Computed values

## the first transition state in the aqueous cleavage of the Si-N bond of Si(NH2)2-NH in the ring Si(NH2)2NH(SiH2NH)2 (a cluster model of silicon nitride) by OH⁻, 3 further explicit waters, etchant at 1 mol/L, associative path; at this point: Si-O forms
ωB97M-V/SMD//B3LYP-D4 results
WBI(Si–N_leaving): 0.74
IAO-derived charge of the silicon center: 1.71 e
IAO charge q(N) of the leaving atom: -1.19 e
forming-bond Si–O Wiberg index: 0.16

## third transition state (TS3) in the mechanism by which H₃PO₄ breaks the Si–N bond of Si(NH₂)₃-NHCH₃ (a cluster representing SiCN) in water, 3 further explicit waters, etchant at 1 mol/L, associative path; at this point: Si-O forms
ωB97M-V/SMD//B3LYP-D4 results
WBI(Si–N_leaving): 0.49
IAO-derived charge of the silicon center: 1.72 e
IAO charge q(N) of the leaving atom: -0.61 e
forming-bond Si–O Wiberg index: 0.17

## TS3 (Si–N bond cleavage, Si nitride model cluster Si(NH₂)₂F-NH₂, aqueous OH⁻ etchant), 3 further explicit waters, etchant at 1 mol/L, associative path; at this point: H transfer
ωB97M-V/SMD//B3LYP-D4 results
WBI(Si–N_leaving): 0.79
IAO-derived charge of the silicon center: 1.80 e
IAO charge q(N) of the leaving atom: -1.05 e

## second transition state in the aqueous cleavage of the Si-N bond of Si(NH2)2-NH in the ring Si(NH2)2NH(SiH2NH)2 (a cluster model of silicon nitride) by HF, 3 further explicit waters, etchant at 1 mol/L, associative path; at this point: H transfer
ωB97M-V/SMD//B3LYP-D4 results
WBI(Si–N_leaving): 0.74
IAO-derived charge of the silicon center: 1.76 e
IAO charge q(N) of the leaving atom: -1.19 e

## first transition state in the aqueous cleavage of the Si-N bond of Si(NH2)(OH)2-NH2 (a cluster model of silicon nitride) by HF with H3O⁺, 3 further explicit waters, etchant at 1 mol/L, its parts already together, associative path; at this point: Si-O forms
ωB97M-V/SMD//B3LYP-D4 results
WBI(Si–N_leaving): 0.54
IAO-derived charge of the silicon center: 1.91 e
IAO charge q(N) of the leaving atom: -0.79 e
forming-bond Si–O Wiberg index: 0.10

## INT2 on the aqueous-phase pathway for Si–N bond breaking by HF in the Si(NH₂)₂(OH)-N(SiH₃)₂ cluster model of silicon nitride, 3 further explicit waters, etchant at 1 mol/L, associative path; at this point: adduct
ωB97M-V/SMD//B3LYP-D4 results
WBI(Si–N_leaving): 0.69
IAO-derived charge of the silicon center: 1.84 e
IAO charge q(N) of the leaving atom: -1.35 e
Si–F Wiberg index for the newly created bond: 0.58

## second intermediate in the aqueous cleavage of the Si-N bond of SiF3-NHSiH3 (a cluster model of silicon nitride) by F⁻ with NH4⁺, 3 further explicit waters, etchant at 1 mol/L, its parts already together, associative path; at this point: adduct
ωB97M-V/SMD//B3LYP-D4 results
WBI(Si–N_leaving): 0.60
IAO-derived charge of the silicon center: 1.95 e
IAO charge q(N) of the leaving atom: -1.17 e
Si–O Wiberg index for the newly created bond: 0.35

## the first intermediate in the aqueous cleavage of the Si-N bond of Si(OH)2F-NHSiH3 (a cluster model of silicon nitride) by HF, 3 further explicit waters, etchant at 1 mol/L, associative path; at this point: adduct
ωB97M-V/SMD//B3LYP-D4 results
WBI(Si–N_leaving): 0.77
IAO-derived charge of the silicon center: 1.91 e
IAO charge q(N) of the leaving atom: -1.19 e